Formula; Method; Remark; Hole tunneling barrier [eV]
Al₀.₈Zr₀.₂O₁.₆ in contact with 4H-SiC; r2SCAN with hybrid band edges; a learned potential made the glass; 2.557